First-principles data

r²SCAN ΔSCF on r²SCAN+rVV10 geometries gives an O atom (bonded to C; one of 4 alike) of intact adsorbed Mo(CO)6 on bare NiSi(010), in the setting Pnma, whose b is the shortest axis (coverage 0.89 per nm²) (remark: not checked against measurements; the thin slab distorts; the surface is metastable, as it has a lower form; at best metastable, as a reacted form is lower; a bond of the surface opens) a core-level O 1s binding-energy shift (relative to O bonded to C in gaseous hexacarbonylmolybdenum, after adding the adsorbate-free surface's work function) of -2.34 eV, an initial-state part of the O 1s shift (relative to O bonded to C in gaseous hexacarbonylmolybdenum, after adding the adsorbate-free surface's work function) of -0.20 eV and a final-state (screening) part of the O 1s shift (relative to O bonded to C in gaseous hexacarbonylmolybdenum, after adding the adsorbate-free surface's work function) of -2.14 eV.
r²SCAN ΔSCF predicts that an O atom (neighbours In at 2.07 Å (which has 6 O), In at 2.07 Å (5 O), In at 2.11 Å (6 O)) in a-In-Ga-O (cation ratio In:Ga = 3:1) (pristine, quenched model 4) (remark: not checked against measurements; a learned potential made the glass) has a core-level O 1s binding-energy shift (relative to its element's mean in the defect-free film) of -0.35 eV.